Simulation summary

With PBEsol, we obtain for orthorhombic Sc6Ru3Pd2 (Immm) a heat of formation of -0.62 eV per atom.
With r2SCAN+rVV10, we obtain for triclinic La4Ga3FeO12 (P-1) a cell volume per atom of 11.8 Å^3/atom.
With vdW-DF3-opt1, we obtain for tetragonal Pd8Li (I4/mmm) an electronic DOS in a window of about ±0.2 eV centered on the Fermi energy of 1.301 states/eV per atom.
Calculations on orthorhombic SrAg3 (Pmmn) with MACE-MPA-0 (machine-learned potential) (remark: without LO-TO splitting) yield a highest phonon wavenumber at q = 0 (without LO–TO splitting) of 143 1/cm.
With PBEsol, we obtain for monoclinic Co4PdPt3 (Cm) (strained +1.5% in shear between [100] and [010]) a total magnetic moment per atom of 1.12 Bohr magnetons per atom.
With r2SCAN, we obtain for thortveitite-type scandium pyrogermanate (C2/m) (under an applied pressure of 3 GPa) a cell volume per atom of 12.3 Å^3/atom.
Calculations on trigonal Zr6O2N (P-31m) (with the lattice vectors of Zr6C2N) with r2SCAN yield an elastic tensor component C33 of 257.9 GPa, an elastic tensor component C44 of 81.34 GPa, a Poisson's ratio from the Hill-averaged bulk and shear moduli of 0.227, a vL (polycrystal) of 6.332 km s⁻¹, a polycrystalline transverse sound velocity of 3.764 km s⁻¹ and a Debye temperature derived from elastic moduli of 482.1 K.
Calculations on tetragonal Co2AgCu (P4mm) with r2SCAN yield a cell volume per atom of 12.7 Å^3/atom.
Calculations on cubic NaLuRhSb (P-43m) with SCAN (remark: doubtful: it includes the strain energy of another functional's geometry) yield an energy relative to the ordered F-43m structure of 170.1 meV/atom.
With TM, we obtain for cubic IrSbTe (P213) a directionally averaged hole effective mass (harmonic mean) of 0.276 mₑ.
Calculations on rhombohedral TaNbAgCo3 (R3m) with MS1 (remark: doubtful: it includes the strain energy of another functional's geometry) yield a heat of formation of 0.18 eV per atom.
Calculations on rhombohedral Al6BAs7 (R3m) with r2SCAN yield a directionally averaged hole effective mass (harmonic mean) of 0.229 mₑ.
Calculations on InGa4P4Sb (Imm2) (-1% biaxial strain in the (001) plane) with HSE06 yield a maximum first-shell Sb–neighbour separation r_max of 2.715 angstrom and a strain perpendicular to the (001) plane of 0.803 %.
With PBEsol, we obtain for triclinic Ga3Al5N8 (P1) (P1 atomic arrangement with 58% mixed pairs) a cell volume per atom of 10.8 Å^3/atom.
With HSE06, we obtain for rhombohedral NaScSn2O6 (R3) a calculated minimum direct band gap of 4.170 eV and a directionally averaged hole effective mass (harmonic mean) of 3.188 mₑ.
Calculations on Pb3MgS4 (P4/mmm) (+3% biaxial strain in the (001) plane, other dimensions held) with optB86b-vdW yield a calculated band-gap energy of 0.54 eV.
With LDA, we obtain for trigonal HfMo2Se2Te4 (P3m1) (with the lattice vectors of TiMo2Se2Te4) an electronic DOS in a window of about ±0.2 eV centered on the Fermi energy of 0.228 states/eV per atom.
With HSE12s, we obtain for LaCeCu2Ge2 (P-6m2) a total magnetic moment per atom of 0.17 Bohr magnetons per atom.
With PET-OMat-S (machine-learned potential), we obtain for Ta2Mn (I4/mmm) a heat of formation of -0.18 eV per atom.
Calculations on orthorhombic CdHgSSe (Ima2) with PBEsol+D3 yield a calculated band-gap energy of 0.00 eV.
With vdW-DF3-opt2, we obtain for tetragonal Bi3O4Br (P4/mmm) a wavenumber of the lowest-lying optical phonon at the Brillouin zone centre (negative if imaginary) of 54.20 1/cm.
Calculations on HgS (R3m) with PET-OMat-S (machine-learned potential) yield a G_Hill of 16.25 GPa, an E_Hill of 43.87 GPa, an elastic tensor component C11 of 71.96 GPa, an elastic tensor component C12 of 40.23 GPa, an elastic tensor component C13 of 32.93 GPa and an elastic tensor component C33 of 82.81 GPa.
Calculations on cubic Ir7Co (Fm-3m) with BLYP yield a total magnetic moment per atom of 0.14 Bohr magnetons per atom.
With r2SCAN, we obtain for rhombohedral La4ZnAg2Ga (R3m) (R3m atomic arrangement with 75% mixed pairs) a cell volume per atom of 27.3 Å^3/atom.